DFT results

Cs2AsP2 in C2/m, No. 12 | DFT (r2SCAN) (remark: doubtful: the cell and its end members may not have kept one structure) | mixing energy relative to Cs2As3 and Cs2P3 in the Fmmm structure: 19.54 meV atom⁻¹
Cs4AsP5 in Cm, No. 8 | hybrid DFT (HSE06) (remark: doubtful: the cell and its end members may not have kept one structure) | mixing energy relative to Cs2As3 and Cs2P3 in the Fmmm structure: 9.973 meV atom⁻¹